Computed values

NaMn2SbSe (I4mm, No. 107) was studied in r2SCAN, where its ρ equals 4.30 g/cm3, its energy relative to competing phases equals 49 meV per atom and its E_coh equals 3.16 eV per atom.

Tl3CdSbO5 (P-1) was studied in HSE06, where its calculated minimum direct energy gap equals 2.66 eV.